First-principles data

fluorite-type AuIn2, silver-on-indium substitution, doped with 12.5% silver / r2SCAN meta-GGA / density of states within about 0.4 eV of the Fermi level: 0.357 states/eV per atom
Mn5Si3-type Zr5Si3 (P63/mcm) / AM05 / density of states within about 0.4 eV of the Fermi level: 0.535 states/eV per atom
In2Al2N3Sb (Pm, No. 6), neutral indium vacancy (site 2 of 4), 32-atom simulation cell / DFT (PBEsol) (remark: doubtful) / density of states within about 0.4 eV of the Fermi level: 0.138 states/eV per atom
CaPd3Si2 (Imm2, No. 44), tantalum-on-calcium substitution (site 2 of 2), substitution level 1/6 / r2SCAN meta-GGA / density of states within about 0.4 eV of the Fermi level: 0.420 states/eV per atom
moncheite (PtTe2) / r2SCAN+D3(BJ)-ATM / density of states within about 0.4 eV of the Fermi level: 0.362 states/eV per atom
Pd5Au2Ag (Pbam, No. 55), neutral palladium vacancy (site 3 of 3), 32-atom simulation cell / OFR2 / density of states within about 0.4 eV of the Fermi level: 1.126 states/eV per atom
ScIr6Si4 (P-6m2, No. 187), neutral iridium vacancy (4-fold site), 33-atom simulation cell / HSEsol / density of states within about 0.4 eV of the Fermi level: 0.223 states/eV per atom
PbNbF6 (Fm-3m, No. 225), vanadium-on-niobium substitution, substitution level 1/4 / r2SCAN meta-GGA / density of states within about 0.4 eV of the Fermi level: 0.227 states/eV per atom / spin polarisation near the Fermi level: 99.61 % / net spin moment of the cell: 4 μB / largest spin moment on one atom: 1.538 μB